[HSE06] interstitial O near the a-ZrO2/a-Al2O3 interface, 5.3 Å into the amorphous ZrO2 from interface 1, bonded to 3 Zr at charge +2, bonded to 3 Zr at charge -2 (remark: one site in one model; shallow levels aren't counted; the defect moves or rebonds away from this site; its depth differs with its charge): stable charge with the Fermi level at the VBM of amorphous ZrO2 = 2 e, stable charge with the Fermi level at the CBM of amorphous ZrO2 = -2 e